Calculated properties

| crystal | system | functional | remark | thermodynamic equilibrium coverage (T = 200 °C, p = 10 Pa NH<sub>3</sub>) [per nm²] | thermodynamic equilibrium coverage (T = 300 °C, p = 10 Pa NH<sub>3</sub>) [per nm²] | thermodynamic equilibrium coverage (T = 400 °C, p = 10 Pa NH<sub>3</sub>) [per nm²] |
|---|---|---|---|---|---|---|
| an adlayer of NH3 on Al/Ru-terminated RuAl(110) | 1.01 nm² cell | harmonic free energies on optB88-vdW//rev-vdW-DF2 | not checked against measurements; rough, and ignores reactions | 0.0 | 0.0 | 0.0 |